{"compound": "KAu4Sn2", "space_group": "I-4c2", "method": "r2SCAN meta-GGA", "electrons per atom (filled shells, K 3p)": 6.0, "band centre from the Fermi level (filled shells, K 3p) [eV]": -14.89, "electrons per atom (filled shells, Au 5d)": 9.7, "band centre from the Fermi level (filled shells, Au 5d) [eV]": -4.62, "electrons per atom (filled shells, Sn 5s)": 1.6, "band centre from the Fermi level (filled shells, Sn 5s) [eV]": -7.48}
{"compound": "Y7AsS5", "space_group": "Cmcm", "method": "r2SCAN meta-GGA", "electrons per atom (filled shells, Y 4d)": 2.2, "electrons per atom (filled shells, As 4s)": 1.5, "band centre from the Fermi level (filled shells, As 4s) [eV]": -11.34, "electrons per atom (filled shells, As 4p)": 3.9, "band centre from the Fermi level (filled shells, As 4p) [eV]": -3.37, "electrons per atom (filled shells, S 3p)": 4.6}